Computed values

Hf(0001) on an YPt2(111) substrate | r2SCAN+rVV10 | interfacial work of separation: 4.88 J/m² | shortest film–substrate distance: 2.73 Å | contact potential Vc: -0.234 eV